{"compound": "intermetallic BaMgAu2", "space_group": "R-3m, #166", "method": "AM05", "bulk elastic modulus [GPa]": 50}
{"compound": "Ba2CaMgZn2Se6", "space_group": "C2/m", "method": "PBEsol", "bulk elastic modulus [GPa]": 34}